Calculated properties

## tetragonal ordered In₀.₅Ga₀.₅N (I4̄2d, No. 122)
PBEsol on HSE06 bands with spin–orbit coupling results
electron mobility at 300 K (mean over directions): 2231 cm²/(V s)
electron mobility at 300 K (in the basal plane): 2290 cm²/(V s)
electron mobility at 300 K (along c): 2113 cm²/(V s)
hole mobility at 300 K (mean over directions): 68.59 cm²/(V s)
hole mobility at 300 K (in the basal plane): 66.03 cm²/(V s)
hole mobility at 300 K (along c): 73.73 cm²/(V s)